Simulation summary

Task: estimate the r2SCAN+rVV10 result for Cu2Br13 (space group P-1, triclinic).
Answer: effective electron mass m*e (∥ [101]) 3.3 m₀

Q: What does r2SCAN + spin-orbit coupling give for V3Rh3Ir2 (space group Immm)?
A: The magnetocrystalline anisotropy energy per unit volume is 0.77 MJ/m³, the E_MAE is 0.53 meV per magnetic atom and the net spin magnetization is 0.20 T.

Q: What does DFT-r2SCAN give for LaYMgZn (space group P4mm, tetragonal)?
A: The atomic volume is 27.0 A^3/atom.

Task: estimate the r2SCAN+rVV10 result for Na3AgU2Te6 (space group C2/m, monoclinic).
Answer: absolute local spin moment on U including SOC 2.08 Bohr magnetons

Task: estimate the DFT-r2SCAN result for MgSnSe2 (space group R-3m, rhombohedral).
Answer: basal-plane hole effective mass 0.54 m₀ and mh* (∥ c) 0.16 m₀

Task: estimate the r2SCAN+rVV10 result for NaLuSe2 (space group R-3m, rhombohedral).
Answer: calculated Eg (direct) 3.35 eV

Task: estimate the r2SCAN+rVV10 result for Y3Bi2Te (space group P-3m1, trigonal).
Answer: optical absorption per unit volume of a small spherical particle in water between 400 and 700 nm 11 μm²/μm³ and optical absorption per unit volume of a small spherical particle in water between 700 and 1350 nm 8.2 μm²/μm³

Task: estimate the DFT-HSE06 result for Cs4K3NaF8 (space group R-3m, rhombohedral).
Answer: calculated band gap 7.55 eV

Q: What does DFT-r2SCAN give for YScAgZn (space group F-43m, cubic)?
A: The rigidity modulus is 30.8 GPa, the Young's modulus E is 81.3 GPa, the Poisson's ratio ν is 0.32, the density is 5.97 g/cm^3, the bulk modulus is 76.0 GPa and the universal anisotropy factor AU is 0.55.

Task: estimate the DFT-r2SCAN result for La2Pd5Cu2 (space group P4/mmm).
Answer: electric field gradient Vzz at Cu -3.90 ×10²¹ V/m², (Vxx − Vyy)/Vzz at the Cu site 0.00, magnitude of the Cu quadrupole coupling constant 20.7 MHz and highest-frequency Cu NQR line 10.4 MHz

Task: estimate the DFT-r2SCAN result for TiNbGa2 (space group Amm2, orthorhombic).
Answer: atomic volume 16.3 A^3/atom

Q: What does DFT-r2SCAN give for Mg2Pd21P6 (space group Fm-3m, cubic)?
A: The mean Bader atomic volume of magnesium is 6.5 Å^3, the mean Bader atomic volume of palladium is 16.6 Å^3 and the mean Bader atomic volume of phosphorus is 11.7 Å^3.

Q: What does r2SCAN shifted to the HSE06 gap give for B3AsO6 (space group C2)?
A: The RI (long-wavelength limit) is 1.73, the high-frequency dielectric constant ε∞ is 3.00, the real part of the complex refractive index at 589 nm is 1.75, the birefringence in the long-wavelength limit is 0.187, the Δn at 589 nm is 0.202 and the Abbe number Vd is 48.

Task: estimate the DFT-r2SCAN result for Ba2Sr3Mg4 (space group P-3m1, trigonal).
Answer: formation energy -0.01 eV per atom

Q: What does DFT-r2SCAN give for TaNi4Ga3 (space group R-3m, rhombohedral)?
A: The bulk modulus B is 186 GPa.

Q: What does DFT-r2SCAN give for Cu2AuAl (space group P4/mmm)?
A: The Im ε_inter at ħω = 0.5 eV is 33, the Im ε_inter at ħω = 0.75 eV is 12, the Im ε_inter at ħω = 1 eV is 4.3, the Im ε_inter at ħω = 1.25 eV is 2.7, the Im ε_inter at ħω = 1.5 eV is 2.8 and the Im ε_inter at ħω = 2 eV is 7.9.

Task: estimate the DFT-r2SCAN result for ScMgIr4 (space group F-43m, cubic).
Answer: optical absorption per unit volume of a small spherical particle in water between 400 and 700 nm 9.6 μm²/μm³ and optical absorption per unit volume of a small spherical particle in water between 700 and 1350 nm 3.1 μm²/μm³

Task: estimate the DFT-r2SCAN result for Hf5Ru4Ag (space group P4/mmm).
Answer: Hf 5d electron count per atom (filled states) 2.9, hafnium 5d band centre (filled states only, Fermi level at zero) -2.91 eV, Ru 4d electron count per atom (filled states) 7.4, ruthenium 4d band centre (filled states only, Fermi level at zero) -2.91 eV, Ag 4d electron count per atom (filled states) 9.7 and silver 4d band centre (filled states only, Fermi level at zero) -5.55 eV

Task: estimate the r2SCAN+U result for double perovskite Ba2NiMoO6 (space group Fm-3m).
Answer: electric field gradient Vzz at Ba 0.00 ×10²¹ V/m², electric field gradient Vzz at Ni 0.008 ×10²¹ V/m², (Vxx − Vyy)/Vzz at the Ni site 0.00, magnitude of the Ni quadrupole coupling constant 0.030 MHz, highest-frequency Ni NQR line 0.015 MHz and electric field gradient Vzz at Mo -0.073 ×10²¹ V/m²

Task: estimate the DFT-r2SCAN result for La2Au3Zn4Ge (space group P-4m2, tetragonal).
Answer: free-carrier plasma frequency 4.28 eV, RMS Fermi velocity 4.74 ×10⁵ m/s, ρλ 13.9 ×10⁻¹⁶ Ω m², ħω_p,min 2.42 eV, largest intraband plasma frequency 4.95 eV and ρ0λ along the best axis 10.5 ×10⁻¹⁶ Ω m²

Task: estimate the r2SCAN+U result for LiNpCl5 (space group C2/c, monoclinic).
Answer: distance between the nearest lithium and chlorine atoms 2.36 Å and distance between the nearest neptunium and chlorine atoms 2.58 Å

Q: What does r2SCAN shifted to the HSE06 gap give for Lu2PdO4 (space group Cmce, orthorhombic)?
A: The RI (long-wavelength limit) is 2.32, the high-frequency dielectric constant ε∞ is 5.38, the real part of the complex refractive index at 589 nm is 2.48, the birefringence in the long-wavelength limit is 0.401, the Δn at 589 nm is 0.576 and the direct absorption onset at α = 1 μm⁻¹ is 2.83 eV.

Q: What does r2SCAN+rVV10 give for (C3H6O)(Br2) (space group C2/c, monoclinic)?
A: The effective mass of holes in the [101] direction is 0.88 m₀, the effective hole mass parallel to b is 4.9 m₀ and the effective mass of holes at an angle of 23° to [10−1] is 31 m₀.

Q: What does DFT-r2SCAN give for Pb4Pt2Sb2O13 (space group Imm2, orthorhombic)?
A: The formation energy is -1.25 eV per atom.